Simulation summary

Crystal  Space group  System  Functional  Remark  Result
an extra N atom in amorphous Ru70Ta30  -  in one cell, at the highest saddle of the easiest endless path, with nearby atoms Ru 1.97, Ru 2.00, Ru 2.01, Ru 2.09, Ta 2.13, Ta 2.59 Å away, without zero-point energy  RPBE on rescaled r2SCAN geometries  not checked against measurements; for H in metallic glasses such barriers are mostly above the measured ones; a learned potential made the glass  activation energy of permeation (per atom, from N2 gas) 1.19 eV
amorphous multicomponent oxide with In, Ga and Zn cations in a mole ratio of 2:3:1  -  O atom (neighbours Ga at 1.92 Å (which has 5 O), Ga at 1.94 Å (5 O), Zn at 2.03 Å (4 O), In at 2.43 Å (6 O)), sample 1, generated by quenching, no defect introduced, smeared by 1 eV, energy axis anchored to the peak position measured for ZnO  r2SCAN with half a core hole  such values missed their lab check; a learned potential made the glass  onset of the O K-edge absorption (where the cross-section reaches 0.25 Mb) 532.30 eV; centroid of the O K-edge absorption (over 528 to 548 eV) 539.03 eV; peak energy of the O K-edge absorption (1st of 4 peaks) 535.5 eV; peak energy of the O K-edge absorption (2nd of 4 peaks) 538.4 eV; peak energy of the O K-edge absorption (3rd of 4 peaks) 541.2 eV; peak energy of the O K-edge absorption (4th of 4 peaks) 544.5 eV
ordered Ga0.875Al0.125As  F-43m, no. 216  Bi replacing As (Bi_{As}), ordered-alloy host, Wyckoff position 16e, coordinated by 4 Ga atoms (mean bond length 2.46 Å)  DD-RSH-CAM  -  only stable charge 0.00 e
α-Al2O3  R-3c  Mo on Al's site, net spin 2 μB at charge -1 and 1 μB at charge -2  DD-r2SCAN  such values missed their lab check  vertical photoionization energy (electron release from charge -2) 2.35 eV; vertical emission energy if radiative (hole capture at charge -2) 7.80 eV
chlorine-passivated Si(100)-2×1 surface with a single Cl on every dimer atom  -  surface Si atom (bonded to Cl and 2 Si, and to F of the adsorbate; 1.9 Å below the adsorbate-free surface's top heavy atom; one of 2 alike) beside reacted SF4 (split into F2S (with no bond to the surface) and 2 × F (on Si)), surface coverage 0.85 nm⁻²  r2SCAN+rVV10  other products may be lower  bond length Si-Cl 2.03 Å; bond length Si-Si 2.33 Å; bond length Si-F (to the adsorbate) 1.62 Å
Zn at the Σ11 (332)[1-10] symmetric tilt grain boundary in fcc Cu  -  substituting for Cu, 0.83 solute atoms per nm²  LAK + Landauer transport  the same calculation in r2SCAN missed its lab check on pure metals' clean boundaries; may not be converged  specific resistance added to the clean boundary's -0.005 fΩ m²; specific resistance 0.182 fΩ m²; mean electron reflection probability 16.9 %; Landauer conductance per area 0.9308 ×10¹⁵ S/m²
diamond-cubic Ge  Fd-3m, no. 227  O at an interstitial site paired with substitutional S (O_{i}–S_{Ge}), at the measured lattice, charge +1, spin 1/2, about C1 symmetry, nucleus: Ge with 3 Ge at 2.43 to 2.45 Å, with the most spin  r2SCAN on HSE06 geometries  the isotropic part lacks core polarization  isotropic ⁷³Ge hyperfine coupling a -162 MHz; axial ⁷³Ge hyperfine coupling b (A∥ = a + 2b) -19.7 MHz
amorphous In-Zn oxide (In:Zn = 1:5)  -  O atom (neighbours Zn at 1.89 Å (which has 4 O), Zn at 1.96 Å (4 O), Zn at 2.00 Å (5 O), Zn at 2.18 Å (5 O)), defect-free, quenched sample 4, 1 eV broadening, energy scale calibrated to ZnO's measured peak  r2SCAN with half a core hole  not checked against measurements; a learned potential made the glass  peak cross-section of the O K-edge absorption (1st of 3 peaks) 1.01 Mb; peak cross-section of the O K-edge absorption (2nd of 3 peaks) 1.18 Mb; peak cross-section of the O K-edge absorption (3rd of 3 peaks) 0.53 Mb
Ni3Al  Pm-3m, no. 221  vacancies created by randomly removing Ni atoms, 8% Ni-site defects, equivalent to 5.8 in every 100 lattice sites, spins initialized ferromagnetically  DFT (PBEsol)  any ferromagnetism of this host is weak, and may not be real  mean size of an atom's magnetic moment 0.12 μB; largest size of an atom's magnetic moment 0.25 μB
polar orthorhombic HfO2  Pca2_1, no. 29  Re replacing Hf (Re_{Hf})  DD-RSH-CAM  -  distance from the Re atom to its nearest neighbour, O (charge -5) 2.04 Å; displacement of the Re atom from the lattice site (charge -5) 0.99 Å
gaseous IrCp(OH2)  -  name: aqua(cyclopentadienyl)iridium  binary-encounter-Bethe (BEB) theory on Hartree-Fock orbitals with an ωB97M-V threshold  not checked against measurements; a ground state's spin is unsure  total electron-impact ionization cross section at 8 eV 0.699 Å²; total electron-impact ionization cross section at 10 eV 1.85 Å²
InAlP2 (space group P-4m2) in which Si replaces 6.25% of the In atoms (6.8×10²⁰ cm⁻³)  -  chemically ordered alloy, periodic neutral impurities, r2SCAN lattice of the undoped host, spin-orbit coupling neglected  LAK on r2SCAN geometries  the same calculation in HSE06 missed its lab check; the sampled k-points may miss some valleys  Fermi level above the valence band edge 2.491 eV; optical effective mass of the electrons 0.486 m_e; unscreened plasma energy 1.39 eV